[optB86b-vdW] ordered Cd₀.₈Zn₀.₂S₀.₈Se₀.₂ [R3m] (remark: doubtful: it includes the strain energy of another functional's geometry): enthalpy of formation = -0.70 eV/atom
[DFT (r2SCAN)] Mg1 N1 Sc1 Zr2 [P4/mmm]: enthalpy of formation = -0.86 eV/atom
[hybrid DFT (HSE06)] Al1 N3 Sc2 [C2/m]: calculated bandgap energy = 1.39 eV
[DFT-PBEsol] ordered In₀.₂₅Al₀.₇₅P₀.₇₅Sb₀.₂₅ [P3m1], cell parameters taken from InAl₃P₃As: calculated bandgap energy = 0.23 eV
[rev-vdW-DF2] S2 Se3 Sn3 Te1 [P1] (remark: doubtful: it includes the strain energy of another functional's geometry): enthalpy of formation = -0.36 eV/atom
[DFT (r2SCAN)] Cu1 In1 [P6₃/mmc], pressure: 20 GPa: mean atomic volume = 15.9 Å³ per atom
[SCAN+rVV10] Al1 B3 Ga2 N2 P4 [Cm], +0.75% (001) biaxial strain: calculated bandgap energy = 0.41 eV
[DFT-PBEsol] Pb3 S1 Se2 Sn1 Te1 [Pmm2] (remark: without LO-TO splitting): highest-frequency Γ mode without LO–TO splitting = 179 cm⁻¹
[hybrid DFT (HSE06)] Ba1 Hf1 Mg1 Se4 [P4/nbm]: calculated bandgap energy = 3.54 eV
[SG4] Ga7 N4 P2 Sb1 [R3m] (remark: doubtful: it includes the strain energy of another functional's geometry): enthalpy of formation = -0.14 eV/atom
[DFT-PBEsol] ZrCo2BSi [I4mm]: resistivity ρ at 300 K = 16.9 uOhm cm
[DFT-PBEsol] Cd1 Pb1 Se4 Sn2 [Pmmm], +1.12% shear deformation between [100] and [010] (remark: without LO-TO splitting): highest-frequency Γ mode without LO–TO splitting = 145 cm⁻¹
[GAM] Mg6 N1 P1 Sb2 [Fm3̄m] (remark: without LO-TO splitting): highest-frequency Γ mode without LO–TO splitting = 450 cm⁻¹
[hybrid DFT (HSE06)] C5 Ge1 Si6 [P31m]: cell parameter a = 5.547 Å, unit cell dimension c = 5.267 Å, theoretical density = 3.563 g cm⁻³, mean nearest-neighbour (NN) spacing = 1.934 Å, minimum first-shell coordination distance d_min of Si = 1.872 Å, longest Si bond length in the first coordination shell = 1.967 Å
[DFT (r2SCAN)] Cs2PtS2 [Immm]: theoretical density = 5.968 g cm⁻³, mean nearest-neighbour (NN) spacing = 2.850 Å, cell parameter a = 3.702 Å, lattice parameter b = 7.538 Å, unit cell dimension c = 10.47 Å, mean distance between the cesium site and the 17 closest atoms = 3.894 Å
[CHGNet 0.3.0 (machine-learned potential)] F3 K3 O3 W1 [R3]: Voigt–Reuss–Hill shear modulus = 10.59 GPa, isotropic Young's modulus in the Voigt–Reuss–Hill (VRH) scheme = 27.73 GPa, C11 = 46.92 GPa, C12 = 23.59 GPa, C13 = 18.98 GPa, C33 = 22.70 GPa
[r2SCAN+rVV10] WCo2B4 [Immm]: calculated bandgap energy = 0.00 eV
[DFT (LDA)] Ag1 Ge2 H6 Na1 [Pm]: CBM effective mass = 0.39 mₑ
[DFT (r2SCAN)] Ga1 In2 P3 [I4̄m2], -0.75% (001) biaxial strain: mean atomic volume = 23.6 Å³ per atom
[DFT-PBEsol] Be7 Cd1 S5 Se3 [P3m1], biaxially strained by +1.5% in the (0001) plane, cell otherwise fixed (remark: without LO-TO splitting): highest-frequency Γ mode without LO–TO splitting = 622 cm⁻¹
[DFT-PBEsol] ScAl4Sb3P2 [P1]: theoretical density = 3.684 g cm⁻³, mean nearest-neighbour (NN) spacing = 2.483 Å, cell parameter a = 5.972 Å, lattice parameter b = 7.137 Å, unit cell dimension c = 7.298 Å, average distance between P and its 4 nearest neighbours = 2.411 Å
[DFT (r2SCAN)] ordered ScGa₀.₅Al₁.₅ [Pmm2]: N(E) within ~0.2 eV of EF = 0.356 states/eV per atom, Drude plasma energy ħω_p averaged over directions = 4.651 eV, direction-averaged ρλ = 15.56 10⁻¹⁶ Ω m²
[DFT-PBEsol] YCuSe2 [R-3m]: enthalpy of formation = -1.06 eV/atom
[SevenNet-l3i5 (machine-learned potential)] ordered YTe₀.₅S₀.₅ [R3̄m]: compression modulus = 70 GPa